First-principles data

Within r2SCAN with HSE06 band edges, a F dopant on a S site (FS) in BaPd₂S₄ [P2₁/m] (2e position (0.8, 0.25, 0.51), grown under conditions most conducive to this defect) is found to have a formation energy with Fermi level in mid gap of 1.60 eV.